DFT results

crystal  symmetry  case  theory  remark  result  lab value
trigonal GaInCu₂O₄  P3̄m1  +2.4% [11̄00] uniaxial strain, lateral dimensions fixed  DFT (PBEsol)  without LO-TO splitting  highest zone-center phonon frequency 707 cm-1  -
Sn₂SeTe  -  2D slab, biaxial strain ε∥ = +1%  DFT (r2SCAN)  doubtful: the k-points may have missed a band edge, or a crossing of bands  ionization energy 4.47 eV  -
tetragonal ZrCaO₂I₂  P4mm  -  PBE+D3(BJ)  doubtful  hole mass (harmonic mean over directions) 0.695 m_e  -
tetragonal AgLiBaGeSe₄  I4̄  +3% [001] uniaxial strain, lateral dimensions fixed  HSE06@PBE  -  computed smallest direct gap 1.589 eV  -
monoclinic Sn₄SeSTe₂  P2/m  -  DFT (PBE)  without LO-TO splitting  highest zone-center phonon frequency 146 cm-1  -
Ag2PbSiO4  Pmmm  -  DFT (r2SCAN)  -  computed band gap 0.00 eV  -
rock salt RbBr  -  at 2 GPa  PBE+SOC  -  computed band gap 4.34 eV  RbBr (rocksalt, Fm-3m) at ambient pressure: band gap = 7.4 eV
orthorhombic In₅Ni₆Pd  Imm2  biaxial ε∥ = +2%, (001) plane  SevenNet-l3i5 (machine-learned potential)  -  volume 17.3 Å³/atom  -
tetragonal Ga₂MnLa  P4/mmm  -  DFT (PBEsol)  -  density of states within about 0.2 eV of the Fermi level 0.846 states/eV per atom; spin polarisation near the Fermi level -35.44 %; largest spin moment on one atom 3.083 μB  -
PdN6H12O4  C2/m  -  r2SCAN+rVV10  -  lattice constant a 10.30 Å; lattice constant b 6.987 Å; lattice constant c 5.943 Å; density 2.247 g/cm³; mean distance to the nearest neighbour 1.119 Å; β of the conventional cell 112.8 °  -
orthorhombic Sn₆Ni₃Co₃Mg  Cmm2  -  DFT (PBEsol)  -  volume 15.8 Å³/atom  -
monoclinic MoWAl₂  C2/m  biaxially strained by +2% in the (001) plane, cell otherwise fixed  DFT (r2SCAN)  -  mean distance to the nearest neighbour 2.721 Å; shortest distance from W to its first shell of neighbours 2.721 Å; longest distance from W to its first shell of neighbours 3.298 Å  -
monoclinic Al₆NbTi  C2/m  biaxial ε∥ = +1%, (100) plane  DFT (LDA)  -  longest distance from Ti to its first shell of neighbours 2.868 Å; strain normal to the (100) plane -0.390 %  -
trigonal Sn₂CuAu  P3̄m1  biaxial ε∥ = +1.5%, (101̄0) plane  PET-MAD-S 1.6 (machine-learned potential)  -  volume 21.0 Å³/atom  -
HfZr2S3Se3  P3m1  -3% uniaxial strain along [11-20]  r2SCAN+D3(BJ)  -  mean transverse strain 0.544 %  -
monoclinic Ta₂YLaO₈  C2  -  DFT (PBE)  -  shortest distance from O to its first shell of neighbours 1.868 Å; longest distance from O to its first shell of neighbours 1.954 Å  -